Calculated properties

1. stannite-type SnCdCu2Te4, +1.2% (110) biaxial strain: B3PW91 theoretical energy band gap 0.8 eV
2. Mg2HgS2Te (space group P3m1): PBEsol volume per atom 27 Å³/atom
3. Ga3PAs2 (space group I-4m2), on the lattice of In3PAs2: GFN1-xTB (tight binding) C44 26.18 GPa, VRH Poisson's ratio 0.153, longitudinal wave speed c_L in a polycrystal 3.875 km/s, polycrystalline transverse sound velocity 2.480 km/s, Θ_D (elastic) 268.7 K
4. barium chromate(V) (space group R-3m), (10-10)-plane biaxial strain: +2.25%, cell clamped out of plane: SevenNet-0 (machine-learned potential) strain energy per atom 5.725 meV atom⁻¹, average in-plane normal stress (+ tensile, − compressive) 2.276 GPa